Simulation summary

r2SCAN predicts that hexagonal TmMg2 [P6_3/mmc] has a bulk modulus B0 of 47 GPa.